First-principles data

PBEsol on HSE06 geometries run on hexagonal GaN, Ag_Ga defect, charge +1, spin 3/2, about C3v symmetry, nucleus: Ga with 4 N at 1.94 to 1.95 Å, 6.1 Å from the atom with the most spin, mean of 6 alike finished: ⁶⁹Ga nuclear quadrupole coupling eQV_zz/h = 1.43 MHz, Voronoi atomic spin population ρ = 0.001 electrons
transition-state theory on HSE06//r2SCAN+rVV10 with r2SCAN+rVV10's prefactor run on Ag₁ on 3% biaxially strained (tensile) monolayer WS2 (remark: the same calculation in r2SCAN+rVV10 missed its lab check on barriers; only a scale, as the barrier is under 3 kT) finished: rate constant k_hop(25 °C) per path, easiest direction = 1.5e+11 s⁻¹, rate constant k_hop(100 °C) per path, easiest direction = 2.1e+11 s⁻¹, rate constant k_hop(250 °C) per path, easiest direction = 3.1e+11 s⁻¹, rate constant k_hop(400 °C) per path, easiest direction = 3.9e+11 s⁻¹